Computed values

At the LC-ωPBE-D3(BJ)/SMD//B3LYP-D4 level, Si–Si bond oxidation by ClO⁻ in water at a Si(OH)$_{2}$-Si edge site of the H-capped Si10 cage cluster modeling Si(100) (one-step oxidation, [etchant] = 1 M, 3 extra explicit H2O) (remark: this method missed its lab check) shows a ΔG of the reactant complex vs. separated reactants (25 °C) of 15.6 kJ mol⁻¹, a Gibbs energy of the transition state relative to the separated reactants (2 Si-O bonds form, Si-Si breaks and O-Cl breaks, 25 °C) of 43.9 kJ/mol and a ΔG$_{PC}$ relative to isolated reactants (T = 25 °C) of -472.7 kJ mol⁻¹.
According to ωB97M-V/SMD//B3LYP-D4, the aqueous cleavage of the Ge-Ge bond of Ge(GeH3)(OH)2-GeH3 (a cluster model of germanium) by HF (6 further explicit waters, etchant at 1 mol/L, associative path) (remark: this method missed its lab check) has a ΔG of the reactant complex vs. separated reactants (25 °C) of 17.0 kJ mol⁻¹, a Gibbs energy of activation Δ‡G for TS1 measured from the isolated reactants (formation of the Ge-F bond, 25 °C) of 62.7 kJ mol⁻¹, a Gibbs free energy at 25 °C of adduct intermediate Int1 referenced to the infinitely separated reactants of 50.9 kJ mol⁻¹, a free energy of the Ge–Ge cleavage transition state TS2 at 25 °C relative to the reactants at infinite separation of 125.0 kJ mol⁻¹, a G$_{rel}$ of intermediate 2 after bond scission and attachment of a new group to the center (25 °C, reference: separated reactants) of 120.0 kJ mol⁻¹ and a ΔG$_{PC}$ relative to isolated reactants (T = 25 °C) of -2.7 kJ mol⁻¹.
At the DLPNO-CCSD(T)/CBS//B3LYP-D4 plus ωB97M-V/SMD solvation level, Si–O bond cleavage in SiF$_{3}$-OSi(OH)$_{3}$ (a cluster model of SiO$_{2}$) by OH⁻ in aqueous solution (1 extra explicit H2O, etchant concentration 1 mol/L, stepwise via adduct) (remark: this method missed its lab check; with so few waters the separated reactants lie too high, so the etchant seems too reactive) shows a ΔG of the reactant complex vs. separated reactants (25 °C) of -40.9 kJ mol⁻¹, a ΔG$_{TS1}$ referenced to the separate reactants (Si–O bond making and H transfer, T = 25 °C) of -34.1 kJ mol⁻¹, a Gibbs free energy at 25 °C of adduct intermediate Int1 referenced to the infinitely separated reactants of -108.7 kJ mol⁻¹, a Gibbs free energy change ΔG on going from the separated reactants to the second TS (Si–O bond formation) at 25 °C of -76.4 kJ mol⁻¹, a ΔG(separated reactants → adduct Int2) at 25 °C of -73.1 kJ mol⁻¹ and a free energy of the third transition state (Si-O bond breaking with hydrogen transfer) with respect to the isolated reactants at 25 °C of -11.0 kJ mol⁻¹.
According to LC-ωPBE-D3(BJ)/SMD//B3LYP-D4, WO$_{2}$(OH)–OWO$_{2}$OH + H2O (aqueous W–O cleavage, WO$_{3}$ cluster model) (hydrolysis in pure water, 2 additional explicit water molecules) (remark: this method missed its lab check; includes the metal's uptake of water; the metal may hold too few waters; forms with a further bridge, which can be much lower, were left out) has a ΔG of the reactant complex vs. separated reactants (25 °C) of -26.9 kJ mol⁻¹ and a ΔG$_{PC}$ relative to isolated reactants (T = 25 °C) of -3.0 kJ mol⁻¹.
At the ωB97M-V/C-PCM//B3LYP-D4 level, the aqueous cleavage of the In-N bond of In(OH)F(H2O)-NHIn(OH)2(H2O) (a cluster model of InN) by HF with H3O⁺ (3 further explicit waters, etchant at 1 mol/L, its parts already together, a path on which the metal first binds the new group) (remark: this method missed its lab check; includes the metal's uptake of water; the metal may hold too few waters; forms with a further bridge, which can be much lower, were left out) shows a ΔG of the reactant complex vs. separated reactants (25 °C) of -141.1 kJ mol⁻¹, a Gibbs energy of the second transition state relative to the separated reactants (In-O forms, In-N breaks and H transfer, 25 °C) of -92.2 kJ/mol and a ΔG$_{PC}$ relative to isolated reactants (T = 25 °C) of -195.5 kJ mol⁻¹.
At the LC-ωPBE-D3(BJ)/SMD//B3LYP-D4 level, the hydrolysis of the Si-Si bond in Si(OH)$_{3}$-SiF$_{3}$ (a cluster model of silicon) in aqueous solution (3 additional explicit water molecules, pure water, associative mechanism) (remark: this method missed its lab check) shows a ΔG of the reactant complex vs. separated reactants (25 °C) of 5.2 kJ mol⁻¹, a Gibbs energy of activation Δ‡G for TS1 measured from the isolated reactants (formation of the Si-O bond, 25 °C) of 35.6 kJ mol⁻¹, a Gibbs free energy at 25 °C of adduct intermediate Int1 referenced to the infinitely separated reactants of 32.1 kJ mol⁻¹, a G$_{rel}$(TS2) for Si-Si scission and H transfer (T = 25 °C, isolated reactants = 0) of 65.6 kJ mol⁻¹, a G$_{rel}$ of intermediate 2 after bond scission and attachment of a new group to the center (25 °C, reference: separated reactants) of 32.1 kJ mol⁻¹ and a free energy of the H-transfer transition state TS3 relative to the isolated reactants at 25 °C of 26.3 kJ mol⁻¹.
At the LC-ωPBE-D3(BJ)/SMD//B3LYP-D4 level, the Ge-H bond cleavage of cluster GeH$_{2}$(SiH$_{3}$)-H (SiGe model) by F⁻(aq) with NH$_{4}$⁺(aq) (1 M pre-complexed etchant, +3 explicit H2O, direct reaction, no adduct formed) (remark: this method missed its lab check) shows a ΔG of the reactant complex vs. separated reactants (25 °C) of 31.8 kJ mol⁻¹, a G(TS) − ΣG(isolated reactants) at 25 °C for Ge–F formation and Ge–H scission with H transfer of 151.6 kJ mol⁻¹ and a ΔG$_{PC}$ relative to isolated reactants (T = 25 °C) of 50.2 kJ mol⁻¹.
At the DLPNO-CCSD(T)/CBS//B3LYP-D4 plus ωB97M-V/SMD solvation level, the SiF$_{3}$-CH$_{2}$Cl cluster (modelling a low-k film, as deposited or after a plasma) undergoing Si-C bond cleavage by OH⁻ in water (explicit solvation by 3 further H2O, 1 mol dm⁻³ etchant, by an associative mechanism) (remark: this method missed its lab check) shows a ΔG of the reactant complex vs. separated reactants (25 °C) of 33.5 kJ mol⁻¹, a Gibbs free energy at 25 °C of adduct intermediate Int1 referenced to the infinitely separated reactants of -67.0 kJ mol⁻¹, a Gibbs free energy change ΔG on going from the separated reactants to the second TS (Si–O bond formation) at 25 °C of -33.2 kJ mol⁻¹, a ΔG(separated reactants → adduct Int2) at 25 °C of -35.4 kJ mol⁻¹, a relative Gibbs free energy G$_{rel}$ of TS3 versus separated reactants, Si-C bond breaking and H transfer, 25 °C of 67.5 kJ mol⁻¹ and a ΔG$_{PC}$ relative to isolated reactants (T = 25 °C) of -173.1 kJ mol⁻¹.
According to ωB97M-V/C-PCM//B3LYP-D4, Si-H bond oxidation by H$_{2}$SO$_{5}$ in water (SiGe cluster model SiH(GeH$_{3}$)$_{2}$-H) (1 mol dm⁻³ preassociated etchant, 3 further water molecules treated explicitly, oxidation in one elementary step) (remark: this method missed its lab check) has a ΔG of the reactant complex vs. separated reactants (25 °C) of 39.8 kJ mol⁻¹ and a ΔG$_{PC}$ relative to isolated reactants (T = 25 °C) of -387.7 kJ mol⁻¹.
According to LC-ωPBE-D3(BJ)/SMD//B3LYP-D4, the aqueous cleavage of the Si-N bond of SiCl(OH)2-NHSiH3 (a cluster model of nitride with leftover Cl) by OH⁻ with N(CH3)4⁺ (3 additional explicit water molecules, 1 M preassociated etchant, associative pathway) (remark: this method missed its lab check) has a ΔG of the reactant complex vs. separated reactants (25 °C) of -31.9 kJ mol⁻¹, a ΔG$_{TS1}$ referenced to the separate reactants (Si–O bond making and H transfer, T = 25 °C) of 29.0 kJ mol⁻¹, a Gibbs free energy at 25 °C of adduct intermediate Int1 referenced to the infinitely separated reactants of -27.6 kJ mol⁻¹, a ΔG of TS2 vs. separated reactants (H transfer, 25 °C) of 36.1 kJ mol⁻¹, a ΔG(separated reactants → adduct Int2) at 25 °C of 11.3 kJ mol⁻¹ and a Gibbs free energy change from the isolated reactants to transition state 3 (silicon–nitrogen bond scission) at 25 °C of 18.3 kJ mol⁻¹.
According to ωB97M-V/SMD//B3LYP-D4, the aqueous cleavage of the Zn-O bond of Zn(OH)(H2O)2-OZn(OH)(H2O)2 (a cluster model of an oxide of In, Ga, Zn or Sn, such as IGZO or ITO) by oxalic acid (3 further explicit waters, etchant at 1 mol/L, a path on which the metal first binds the new group) (remark: this method missed its lab check; includes the metal's uptake of water; the metal may hold too few waters; forms with a further bridge, which can be much lower, were left out) has a ΔG of the reactant complex vs. separated reactants (25 °C) of -83.8 kJ mol⁻¹, a Gibbs energy of activation Δ‡G for TS1 measured from the isolated reactants (formation of the Zn-O bond, 25 °C) of -79.4 kJ mol⁻¹ and a relative Gibbs energy of intermediate 1 (bond intact, new group other than H2O on the metal center, 25 °C, separated reactants = 0) of -93.3 kJ mol⁻¹.
According to ωB97M-V/C-PCM//B3LYP-D4, NH$_{2}$O⁻-induced Si–H bond rupture in Si(SiH$_{3}$)$_{2}$(OH)-H (a molecular model of silicon) in aqueous media (explicit solvation by 3 further H2O, 1 mol dm⁻³ etchant, by an associative mechanism) (remark: this method missed its lab check) has a ΔG of the reactant complex vs. separated reactants (25 °C) of -28.5 kJ mol⁻¹, a ΔG$_{TS1}$ referenced to the separate reactants (Si–O bond making and H transfer, T = 25 °C) of 5.8 kJ mol⁻¹, a Gibbs free energy of the intermediate (adduct) relative to the separated reactants at 25 °C of -13.5 kJ mol⁻¹, a G$_{TS2}$ − ΣG(isolated reactants) at 25 °C (cleavage of the Si–H bond accompanied by 2 H transfers) of 26.1 kJ mol⁻¹ and a ΔG$_{PC}$ relative to isolated reactants (T = 25 °C) of -93.8 kJ mol⁻¹.